Calculated properties

## Rb5V3O10 (P4_12_12, tetragonal)
r²SCAN+U results
atomic volume: 19.2 Å3/atom